DFT results

At the TASK level, the N-decorated V_O near the interface between amorphous Al<sub>2</sub>O<sub>3</sub> and the (-201) face of β-Ga<sub>2</sub>O<sub>3</sub> (0.7 Å into the amorphous Al2O3 from interface 2) (remark: one site in one model; a metastable level in HSE06; the glass itself may hold the carrier; the same calculation in HSE06 missed its lab check) shows a (+2/+1) defect level above E<sub>V</sub> of β-Ga<sub>2</sub>O<sub>3</sub> of 0.73 eV. At the TASK level, interstitial H close to the a-SiO<sub>2</sub>/(-201)-oriented β-Ga<sub>2</sub>O<sub>3</sub> interface (5.9 Å into the amorphous SiO2 from interface 2, bonded to 1 O at charge +1, bonded to 1 Si at charge -1) (remark: one site in one model; includes a wider rearrangement of the stack; not converged with the cell's size; its depth differs with its charge; the same calculation in HSE06 missed its lab check) shows a (+1/-1) defect level above E<sub>V</sub> of β-Ga<sub>2</sub>O<sub>3</sub> of 2.63 eV.